Calculated properties

pyrophanite (MnTiO₃) / GW (G0W0@r2SCAN) / theoretical smallest direct gap 3.37 eV / theoretical E_gap with SO coupling 3.33 eV / quasiparticle weight at the valence band maximum 0.69 / quasiparticle residue at the bottom of the conduction band 0.70
Ge₃Sb₂O₉ (space group P6₃/m, No. 176) / r2SCAN+rVV10 / average electron effective mass 1.20 m0
SrCrOsO₆ (space group P312, No. 149) / r2SCAN / nearest-neighbour bond length d(Os–O) 1.90 Å / nearest-neighbour bond length d(Cr–O) 1.92 Å / nearest-neighbour bond length d(Sr–O) 2.54 Å
AgZnAsO₄ (space group I4̄, No. 82) / r2SCAN / elastic stiffness constant C16 1.2 GPa